crystal & space group & case & method & remark & distance from the F atom to its nearest neighbour, Mg (charge +2) [Å] \\
\hline
MgO & #225 & $\mathrm{F_{i}}$ & HSE06 & the guest may have taken a host atom's site; this charge state isn't settled & 2.10 \\